| compound | space group | case | functional | result | experiment |
|---|---|---|---|---|---|
| HfTi3Si4 | Pmm2 | - | DFT-PBE | DOS within ~0.2 eV of E_F 0.518 states/eV per atom | - |
| orthorhombic ordered W0.25Mo0.75S1.5Te0.5 | Imm2, no. 44 | ε_biax = +3% in the (010) plane | rev-vdW-DF2 | average volume per atom 21.0 A^3/atom | - |
| monoclinic B5NP4 | Cm, no. 8 | under uniaxial strain of -3% in the [010] direction | PET-OMat-S (machine-learned potential) | strain energy 11.32 meV atom⁻¹; uniaxial stress (tension positive) -11.82 GPa | - |
| L10 CoPt | - | ferromagnetic (110) planes stacked antiferromagnetically | DFT-PBE | calculated bandgap energy 0.00 eV | CoPt (phase not stated): band gap = 0 eV (metallic, no gap) |
| monoclinic ordered Mg0.5Zn0.5Se0.25Te0.75 | Pm, no. 6 | biaxially strained by +3% in the (001) plane, cell otherwise fixed | DFT-PBEsol | harmonic mean of the directional hole effective masses 0.263 m0; strain energy 14.55 meV atom⁻¹; mean in-plane normal stress in the tension-positive convention 2.583 GPa | - |
| monoclinic SnCdO2 | P2_1/m, no. 11 | - | MACE-MPA-0+D3(BJ) (machine-learned potential) | average volume per atom 16.8 A^3/atom | - |
| tetragonal CoNi3 | P4/mmm, no. 123 | - | DFT-PBEsol | ΔH_f 0.11 eV atom⁻¹ | - |
| cubic TiAg | Pm-3m, no. 221 | fixed LuAg cell | DFT-PBEsol | magnetic moment 0.63 μB/atom | - |